Ba₃SrAsSbBr₂ (Pm) was studied in PBEsol (remark: doubtful), where its ε(0) equals 16.9.